Calculated properties

formula	symmetry	method	ratio of absorption cross-section to particle volume for a small sphere suspended in water at wavelengths of 400 to 700 nm [μm²/μm³]	ratio of absorption cross-section to particle volume for a small sphere suspended in water at wavelengths of 700 to 1350 nm [μm²/μm³]
Li3Hg2Tl	P4/mmm	r2SCAN	12	1.7
ScIr4Ge2	P42/mnm	r2SCAN	12	3.9
Ti3AuCN	P-3m1	r2SCAN	18	4.6
BaSrAg2Zn2	P-3m1	r2SCAN	29	6.4
ScRh5Zn4	P4/mmm	r2SCAN	19	6.7
La5RhZn4	P4/mmm	r2SCAN	19	5.3
MnIO2	R-3m	r²SCAN+U	36	10
Zr2TaPt	P4/mmm	r2SCAN	16	4.1
YRh2Ge2	I4/mmm	r2SCAN	19	5.5
Zr6CoCu	I4/mmm	r2SCAN	15	4.1
MgCu8Sn3	P3m1	r2SCAN	12	2.5
Sr2Ca6Pt	Fm-3m	r2SCAN	66	7.1
ZrNb4Mn5	P4/mmm	r2SCAN	9.6	3.5
Ba2MgIn4Al3	P-4m2	r2SCAN	12	5.0
Sc6As2PTe3	C2/m	r2SCAN	12	9.7
RuRhPt	Pmmn	r2SCAN	6.6	1.5
CaRh3Ge2	P6/mmm	r2SCAN	22	3.6
LaPdAl2Ge	I4mm	r2SCAN	13	4.8
Cu(O2)F	C2221	r²SCAN+rVV10	43	8.6
NaIr2Ga2	P4/mbm	r2SCAN	20	6.9
CaNiAlSi2	I-4m2	r2SCAN	13	7.0
YAgAs2	I4/mmm	r2SCAN	15	6.6
Sc2Co2Sn	Cmmm	r2SCAN	14	5.5
ordered Mg0.5Zn0.5Al	I-4m2	r2SCAN	4.3	1.7